DFT results

crystal & symmetry & case & functional & surface energy [J/m2] \\
\hline
Sc₅Hf₂Ta₃Os₁₀ & R3̄m, #166 & (112̄0) surface & r²SCAN & 2.85 \\
PdP₄F₁₂ & I4̄3m, #217 & (211) surface & r²SCAN+rVV10 & 0.12 \\
(SF₆)(F₂) & C2/c, #15 & (104̄) surface & r²SCAN+rVV10 & 0.10 \\
NbP & I4₁md, #109 & (102) surface & r²SCAN & 2.46 \\